DFT results

| compound | space group | theory | remark | result |
|---|---|---|---|---|
| Ti₃Ru₂PtFe₃Al₃ | Imm2, #44 | GGA-PBEsol | - | ΔEf -0.70 eV per atom |
| Cd2Hg3S5 | R3m | r²SCAN | without LO-TO splitting | highest phonon wavenumber at q = 0 (without LO–TO splitting) 288 cm^-1 |